DFT results

r2SCAN+rVV10 gives an ordered Sn0.5Ge0.5Se(010) slab (Pm) a surface energy γ of 0.3 J/m^2.